Computed values

formula & system & method & remark & isotropic hyperfine coupling constant of ¹⁷⁷Hf [MHz] & ¹⁷⁷Hf dipolar HFC A_dip (A∥ = A_iso + 2A_dip) [MHz] \\
\hline
ferroelectric orthorhombic HfO₂ & complex formed by lanthanum on the hafnium site and silicon on the hafnium site (LaHf–SiHf), charge 0, spin 1/2, about C1 symmetry, nucleus: Hf with 7 O at 2.06 to 2.20 Å, 2.14 Å from the atom with the most spin & r2SCAN on HSE06 geometries & a lower, rearranged state exists; the electron may be partly the host's own; the isotropic part lacks core polarization & -14.2 & -0.52 \\